DFT results

SevenNet-l3i5 (machine-learned potential) predicts that monoclinic CsFeI3 in C2/m has a bulk modulus K of 6 GPa.

PET-OMAD-S (machine-learned potential) predicts that cubic HfCu2In in Fm-3m has a cell volume per atom of 15.8 Å^3/atom.

r²SCAN+rVV10 predicts that neutral hydrogen at an interstitial site (H_i) in orthorhombic TaPtTe5 in Cmcm (supercell of 42 atoms) has a density of states within about 0.4 eV of the Fermi energy of 0.250 states/eV per atom.

r²SCAN+rVV10 gives monoclinic Ba2CoB2O6(100) surface in C2/m (12.5 Å thick layer) (remark: not the ground state) an ionization potential (IP) of 3.33 eV.